Computed values

| formula | symmetry | system | functional | remark | result |
|---|---|---|---|---|---|
| monoclinic Na3YIn2S6 | C2/m | - | LDA | doubtful | directionally averaged hole effective mass (harmonic mean) 1.407 m0 |
| orthorhombic TiTaSi4 | Amm2 | Si-site Ge (site 4 of 4), 5% Ge-doped | PBEsol | - | DOS near EF (about ±0.4 eV) 0.424 states/eV per atom |
| trigonal GeBiSb3Te7 | P3m1 | neutral Sb vacancy (site 3 of 3), 36-atom simulation cell, with respect to the elemental phases | vdW-DF-cx | doubtful: it includes the strain energy of another functional's geometry | defect formation energy 1.7 eV |
| vacancy-ordered double perovskite dipotassium hexabromoplatinate(111) surface | - | film 6.1 angstroms in thickness | PET-OMat-S (machine-learned potential) | - | surface energy 0.0 J/m2 |
| tetragonal CuIn2PS2(100) surface | I-4m2 | film 8.0 angstroms in thickness | PET-MAD-S 1.6 (machine-learned potential) | - | surface energy 0.6 J/m2 |
| rhombohedral Ga2TeSe | R3m | nanosheet, 4L | vdW-DF2 | doubtful | electron affinity 3.9 eV |
| rhombohedral SrCdF4(11-20) surface | R-3m | film 7.9 angstroms in thickness | PBEsol | - | mean NN distance 2.301 Å; geometric slab thickness excluding atomic radii 6.067 Å; minimum interatomic distance 2.242 Å |
| rhombohedral GaAlNAs(11-20) surface | R3m | film 3.5 angstroms in thickness | LDA | - | electron affinity 3.4 eV |
| rhombohedral Sc3GaO6 | R3 | - | PBE | - | density ρ 4.343 g/cm3; mean NN distance 2.029 Å; a-axis length 5.297 Å; length of lattice vector c 14.19 Å; mean separation ⟨d⟩ between scandium and its 6 closest neighbors 2.141 Å |
| orthorhombic In2GaP3 | Imm2 | neutral P vacancy (next to 2 Ga and 2 In), 30 atoms per supercell | PBEsol | - | avg. 1NN radial relaxation around the defect (+ outward, − inward) -0.066 Å; maximum displacement of a host atom from its unrelaxed position 0.494 Å |
| triclinic Sn2S2SeTe | P1 | S-site P (site 4 of 4), 1 in every 8 substituted | r²SCAN+D3(BJ) | - | DOS near EF (about ±0.4 eV) 0.239 states/eV per atom |
| rhombohedral SiSn | R3m | Sn-site Sb (next to 4 Sn), 1 in every 16 substituted | PBEsol | - | a-axis length 4.225 Å; length of lattice vector c 41.69 Å; average bond length at the dopant site (4 nearest neighbors) 2.804 Å; relative change in volume per atom 0.181 % |
| trigonal AuAg5 | P-3m1 | Ag-site Pd (site 2 of 3), 1 in every 20 substituted | PBEsol | - | substitutional energy -0.2 eV |
| hexagonal MoSeTe | P6_3mc | neutral Mo vacancy, 24-atom simulation cell, with respect to the elemental phases | LDA | doubtful: it includes the strain energy of another functional's geometry | defect formation energy 3.8 eV |
| tetragonal Co3Pt2Cu3 | P-4m2 | - | EAM (force field) | - | isotropic shear modulus μ (Hill approximation) 52.65 GPa; Hill Young's modulus EH 143.7 GPa; single-crystal elastic constant C11 211.7 GPa; single-crystal elastic constant C12 159.7 GPa; single-crystal elastic constant C13 160.7 GPa; single-crystal elastic constant C33 210.2 GPa |
| monoclinic SnGeSiN4(010) surface | P2_1/m | film 6.3 angstroms in thickness | r2SCAN | - | surface energy 2.0 J/m2 |